First-principles data

Crystal	Space group	Functional	Remark	Energy of mixing from MgGaAlO4 and ZnGaAlO4 in the Imma structure [meV/atom]
orthorhombic Al<sub>2</sub>Ga<sub>2</sub>ZnMgO<sub>8</sub>	Imm2	RPA@r2SCAN	doubtful: it includes the strain energy of another functional's geometry	-0.890